Computed values

Zr4Fe2Ga5 (space group P2/m) was studied in DFT-r2SCAN, where its net magnetization equals 0.27 Bohr magnetons per atom. Within DFT-r2SCAN, Au5Ge2Li5 (space group No. 166) is found to have an Au 5d partial density of states at the Fermi level per eV per Au atom of 0.081, a Ge 4s partial density of states at the Fermi level per eV per Ge atom of 0.036 and a Ge 4p partial density of states at the Fermi level per eV per Ge atom of 0.67. Within DFT-r2SCAN, Ga3Mg3PtSi2 (space group No. 189) is found to have an interband ε_2 averaged over 800–2500 nm of 20. Within r²SCAN+rVV10, La6Bi2SbSe3 (space group C2/m) is found to have an EFG V_zz (Bi) of 3.34 ×10²¹ V/m², a bismuth electric field gradient (EFG) asymmetry parameter of 0.08, an unsigned quadrupole coupling constant (QCC) of Bi of 34.0 MHz, a highest-frequency Bi NQR line of 5.67 MHz, an EFG V_zz (Sb) of 1.83 ×10²¹ V/m² and an antimony electric field gradient (EFG) asymmetry parameter of 0.17. Mg2Ni12P7 (space group No. 147) was studied in DFT-r2SCAN, where its average partial charge on magnesium by Bader partitioning equals 1.69 e, its average partial charge on nickel by Bader partitioning equals 0.10 e and its average partial charge on phosphorus by Bader partitioning equals -0.66 e. Within r²SCAN+U, Co3Li4Ni5O16 (space group No. 8) is found to have a cell volume per atom of 9.1 Å³/atom. Within DFT-r2SCAN, Co4Ga3Ge (space group No. 146) is found to have a plasma frequency of 2.32 eV, an rms Fermi velocity ⟨v_F²⟩^(1/2) of 1.73 ×10⁵ m/s, a figure of merit ρ_0λ of 21.0 ×10⁻¹⁶ Ω m², a smallest principal plasma frequency of 2.31 eV, a largest principal plasma frequency of 2.33 eV and a product of resistivity and electron mean free path along the most favourable axis of 20.1 ×10⁻¹⁶ Ω m². AsFLi4 (space group No. 36) was studied in r²SCAN shifted to the HSE06 gap, where its static index of refraction (electronic only) equals 2.29, its electronic dielectric constant equals 5.26, its n(589 nm) equals 2.47, its optical anisotropy Δn in the long-wavelength limit equals 0.048, its birefringence at 589 nm equals 0.070 and its Abbe number equals 9.4. Pb4PoS4Sn (space group No. 160) was studied in DFT-r2SCAN, where its r2SCAN E_g w/o SOC equals 0.41 eV. Within r²SCAN+rVV10, BrClFLa (space group No. 160) is found to have a cell volume per atom of 25.3 Å³/atom. Within r²SCAN+U, Mn3O24P6Sb2Ti (space group No. 1) is found to have a net magnetization of 0.08 Bohr magnetons per atom. MoNpO6Tl (space group No. 163) was studied in DFT-r2SCAN, where its m(Np) equals 1.76 μB. Al2As4Eu3 (space group No. 15) was studied in DFT-HSE06, where its theoretical E_gap equals 0.84 eV. Within DFT-r2SCAN, CoTi2 (space group No. 139) is found to have a net magnetization of 0.19 Bohr magnetons per atom. InNi5Se (space group No. 123) was studied in DFT-r2SCAN, where its ρλ along the worst axis equals 17.0 ×10⁻¹⁶ Ω m². Within DFT-r2SCAN, K4CaNp3O12 (space group Im-3m) is found to have a shortest Np–O distance of 1.93 Å, a shortest Ca–O distance of 2.34 Å and a shortest K–O distance of 3.02 Å. Within DFT-r2SCAN, Al8LaY3 (space group No. 156) is found to have a volume-normalized absorption cross section of a small nanosphere in water (400–700 nm) of 11 μm²/μm³ and a volume-normalized absorption cross section of a small nanosphere in water (700–1350 nm) of 4.8 μm²/μm³. Within r²SCAN+U, FeO4Ti (space group No. 119) is found to have a Fe 3d partial density of states at the Fermi level per eV per Fe atom of 0.077, a Ti 3d partial density of states at the Fermi level per eV per Ti atom of 0.015 and an O 2p partial density of states at the Fermi level per eV per O atom of 0.061. Bi2PPt6 (space group No. 12) was studied in DFT-r2SCAN, where its DOS at E_F with SOC equals 0.69 per eV per atom. Within r²SCAN + SOC, C13H13O5PW (space group No. 2) is found to have a spin-orbit-induced spin splitting in the valence band of 0.00 meV, a linear-in-k valence-band spin-splitting parameter of 0.00 eV Å, a CB spin splitting of 0.00 meV and a spin-splitting coefficient α for conduction electrons of 0.00 eV Å. Within r²SCAN+rVV10, BaTb2Te4 (space group Pnma) is found to have a m_h* (∥ a) of 0.25 m_0, a hole effective mass along [001] of 0.92 m_0 and a b-axis hole mass m_h,b of 1.6 m_0. Within DFT-r2SCAN, BeO2Rb2 (space group No. 14) is found to have an E_f of -1.96 eV per atom. Within DFT-r2SCAN, Ir6MnMo (space group No. 123) is found to have a theoretical E_gap of 0.00 eV. Within r²SCAN+rVV10, H2Si (space group No. 11) is found to have a hull distance of 51 meV atom⁻¹, a cohesive energy of 3.12 eV per atom and a D_calc of 1.25 g/cm³. Within DFT-r2SCAN, Y2Pt3GaSi4 (space group P-4m2) is found to have a shortest Pt–Si distance of 2.37 Å, a shortest Ga–Si distance of 2.51 Å and a shortest Y–Si distance of 3.12 Å. Within DFT-r2SCAN, AgCu4Mg (space group No. 216) is found to have an EFG V_zz (Mg) of 0.00 ×10²¹ V/m², an EFG V_zz (Cu) of -5.74 ×10²¹ V/m², a copper electric field gradient (EFG) asymmetry parameter of 0.00, an unsigned quadrupole coupling constant (QCC) of Cu of 30.6 MHz, a highest-frequency Cu NQR line of 15.3 MHz and an EFG V_zz (Ag) of 0.00 ×10²¹ V/m². Al4Sr3Zn2 (space group No. 12) was studied in DFT-r2SCAN, where its second-order elastic constant C46 equals -5.6 GPa. Within r²SCAN+rVV10, As2Au3Ba3 (space group No. 63) is found to have a plasma frequency of 1.39 eV, an rms Fermi velocity ⟨v_F²⟩^(1/2) of 2.86 ×10⁵ m/s, a figure of merit ρ_0λ of 80.9 ×10⁻¹⁶ Ω m², a smallest principal plasma frequency of 0.55 eV, a largest principal plasma frequency of 2.27 eV and a product of resistivity and electron mean free path along the most favourable axis of 32.5 ×10⁻¹⁶ Ω m². BaGe4Sr2 (space group No. 71) was studied in DFT-r2SCAN, where its ρλ along the worst axis equals 60.1 ×10⁻¹⁶ Ω m². Within r²SCAN+rVV10, MgPtTe2 (space group No. 71) is found to have a number of electrons in occupied 5d states per Pt atom of 9.1, a band center ε_5d − E_F of occupied Pt states of -3.53 eV, a number of electrons in occupied 5s states per Te atom of 1.9, a band center ε_5s − E_F of occupied Te states of -11.37 eV, a number of electrons in occupied 5p states per Te atom of 4.5 and a band center ε_5p − E_F of occupied Te states of -2.95 eV. Within DFT-r2SCAN, NO2Zr8 (space group No. 164) is found to have a CIE 1976 lightness of 79, an a* of -3, a yellowness (b*) of 3 and a chroma C* of 4. Within DFT-r2SCAN, CoFe6Pd (space group No. 166) is found to have an E_f of -0.06 eV per atom.